Q: What does r²SCAN+U give for AlCrSbO6 in P42nm, No. 102?
A: The average second-order on-site IFC of Al atoms is 272 N/m, the average second-order on-site IFC of Cr atoms is 430 N/m, the average second-order on-site IFC of Sb atoms is 550 N/m and the average second-order on-site IFC of O atoms is 263 N/m.

Q: What does DFT-r2SCAN give for Mg2AlCr3S8 in R-3m?
A: The average second-order on-site IFC of Mg atoms is 116 N/m, the average second-order on-site IFC of Al atoms is 136 N/m, the average second-order on-site IFC of Cr atoms is 194 N/m and the average second-order on-site IFC of S atoms is 149 N/m.

Q: What does DFT-r2SCAN give for Na3SbO3 in I-43m, No. 217?
A: The average second-order on-site IFC of Na atoms is 61 N/m, the average second-order on-site IFC of Sb atoms is 383 N/m and the average second-order on-site IFC of O atoms is 161 N/m.

Task: estimate the r²SCAN+rVV10 result for GeSiSe3 in P-31m.
Answer: average second-order on-site IFC of Ge atoms 72 N/m, average second-order on-site IFC of Si atoms 243 N/m and average second-order on-site IFC of Se atoms 109 N/m